Computed values

HSE06 predicts that Mg2PCl (R-3m) has a calculated min. direct gap of 2.01 eV.

HSE06 gives Ra2AcNbO6 (P21) a calculated min. direct gap of 5.04 eV, a ρ_calc of 8.25 g/cc and an energy relative to competing phases of 76 meV per atom.

HSE06 gives C4Cl6 (R-3) a calculated min. direct gap of 5.72 eV.

r2SCAN gives TlCuFe2O4 (C2/m) a calculated min. direct gap of 1.77 eV.